r2SCAN+rVV10 run on Tl2Ag2ThS4 in C2/m finished: calculated smallest direct band-gap energy E_g,dir = 1.62 eV, calculated fundamental gap including spin–orbit effects = 1.45 eV
HSE06 run on C13H18N2O in P21 finished: calculated smallest direct band-gap energy E_g,dir = 4.45 eV, calculated fundamental gap including spin–orbit effects = 4.45 eV
HSE06 run on cubic YRhZn4 in F-43m finished: calculated smallest direct band-gap energy E_g,dir = 1.13 eV, calculated fundamental gap including spin–orbit effects = 0.47 eV
GW (G0W0@r2SCAN) run on Pd(BF4)F in P4/n finished: calculated smallest direct band-gap energy E_g,dir = 4.06 eV, Z factor at the valence band edge = 0.72, Z_CBM = 0.67
HSE06 run on monoclinic BaSrPtO3 in C2/m finished: calculated smallest direct band-gap energy E_g,dir = 2.16 eV, calculated fundamental gap including spin–orbit effects = 2.01 eV, calculated direct band gap with SOC = 2.01 eV
HSE06 run on triclinic CuC5NH5Cl3 in P-1 finished: calculated smallest direct band-gap energy E_g,dir = 2.71 eV
HSE06 run on triclinic CuGaIBr3 in P1 finished: calculated smallest direct band-gap energy E_g,dir = 3.25 eV, calculated fundamental gap including spin–orbit effects = 3.13 eV, calculated direct band gap with SOC = 3.13 eV
HSE06 run on Cs2BaSrF6 in P21/c finished: calculated smallest direct band-gap energy E_g,dir = 8.10 eV, calculated fundamental gap including spin–orbit effects = 8.05 eV
HSE06 run on tetragonal Ba2CaCu2CdO6 in P4/mmm finished: calculated smallest direct band-gap energy E_g,dir = 1.91 eV
HSE06 run on triclinic Hg2TcF6 in P-1 finished: calculated smallest direct band-gap energy E_g,dir = 3.17 eV
HSE06 run on ZnF2 in P42/nmc finished: calculated smallest direct band-gap energy E_g,dir = 6.56 eV, calculated fundamental gap including spin–orbit effects = 6.31 eV [observed: ZnF2 (P42/mnm): band gap 7.0 eV]
HSE06 run on monoclinic LiPb2YSe4 in P2/m finished: calculated smallest direct band-gap energy E_g,dir = 1.59 eV, calculated fundamental gap including spin–orbit effects = 1.16 eV, calculated direct band gap with SOC = 1.16 eV
HSE06 run on orthorhombic Fe4O3F5 in Imm2 finished: calculated smallest direct band-gap energy E_g,dir = 1.56 eV
HSE06 run on La2FePtO6 in P-1 finished: calculated smallest direct band-gap energy E_g,dir = 2.17 eV, calculated fundamental gap including spin–orbit effects = 2.21 eV
r2SCAN run on trigonal RbNaGeF6 in P312 finished: calculated smallest direct band-gap energy E_g,dir = 7.13 eV
HSE06 run on La4PdO7 in C2/m finished: calculated smallest direct band-gap energy E_g,dir = 2.51 eV, calculated fundamental gap including spin–orbit effects = 2.18 eV
r2SCAN+rVV10 run on monoclinic Sr3PbBr6Cl2 in C2/m finished: calculated smallest direct band-gap energy E_g,dir = 4.29 eV, calculated fundamental gap including spin–orbit effects = 3.46 eV
HSE06 run on rhombohedral KTlSn2Br6 in R3 finished: calculated smallest direct band-gap energy E_g,dir = 3.25 eV, calculated fundamental gap including spin–orbit effects = 2.99 eV, calculated direct band gap with SOC = 2.99 eV
GW (G0W0@r2SCAN) run on cubic ordered In0.25Al0.75As in P-43m finished: calculated smallest direct band-gap energy E_g,dir = 2.45 eV, Z factor at the valence band edge = 0.78, Z_CBM = 0.80, calculated fundamental gap including spin–orbit effects = 2.35 eV, calculated direct band gap with SOC = 2.35 eV
r2SCAN run on cubic CuAl5Se8 in F-43m finished: calculated smallest direct band-gap energy E_g,dir = 1.20 eV
HSE06 run on KSrLaCl6 in P-31c finished: calculated smallest direct band-gap energy E_g,dir = 6.63 eV, calculated fundamental gap including spin–orbit effects = 6.49 eV
HSE06 run on monoclinic Ba3Sb4Se9 in P2_1/c finished: calculated smallest direct band-gap energy E_g,dir = 1.51 eV, calculated fundamental gap including spin–orbit effects = 1.35 eV, calculated direct band gap with SOC = 1.43 eV
HSE06 run on Rb3As2 in C2/c finished: calculated smallest direct band-gap energy E_g,dir = 0.16 eV
r2SCAN run on tetragonal Ba2AgCuSe2F2 in P-4m2 finished: calculated smallest direct band-gap energy E_g,dir = 1.73 eV